## Zn2Hg3SeTe4 in No. 71
PBEsol results
calculated band gap: 0.0 eV

## BeHgCdS3 in Imm2
PBEsol results
formation energy: -0.5 eV per atom

## RuCo3GeSi3 in No. 146, -1% biaxial strain in the (0001) plane
PBEsol results
magnetic moment: 0.1 μB per atom

## VCoFe6Pt2Ni6 in No. 8
PET-OMat-S (machine-learned potential) results
shear modulus (Hill average): 74.32 GPa
Young's modulus (Hill average): 196.0 GPa
Poisson's ratio (Hill average): 0.319
longitudinal speed of sound in a polycrystal: 5.212 km/s
transverse speed of sound in a polycrystal: 2.688 km/s
elastic Debye temperature: 391.6 K

## MgVRh4Ga2 in No. 123
r2SCAN results
volume: 14 Å³ per atom

## Pt8CuAg in P4/m
EAM (force field) results
volume: 15 Å³ per atom

## Mg4Pt3In in P4/mmm
PET-OMat-S (machine-learned potential) results
elastic constant C44: 55.16 GPa
Poisson's ratio (Hill average): 0.313
longitudinal speed of sound in a polycrystal: 3.963 km/s
transverse speed of sound in a polycrystal: 2.070 km/s
elastic Debye temperature: 266.8 K

## NaLaZr2O6 in No. 146
PBEsol results
elastic constant C33: 179.1 GPa
Poisson's ratio (Hill average): 0.289
longitudinal speed of sound in a polycrystal: 6.479 km/s
transverse speed of sound in a polycrystal: 3.530 km/s
elastic Debye temperature: 492.9 K

## Li5PS in No. 123
LDA results
hole mass (harmonic mean over directions): 0.421 m_e

## AgCuAlInS4 in No. 82
HSE06 results
calculated smallest direct gap: 1.739 eV

## Ni5S5O3 in No. 8
r2SCAN results
volume: 13 Å³ per atom

## V3WSi2C6 in No. 156, P3m1 order with 8% unlike pairs
rMS-RPBEl results
remark: doubtful: it includes the strain energy of another functional's geometry
energy relative to the P3m1 order with 0% unlike pairs: -0.644 meV/atom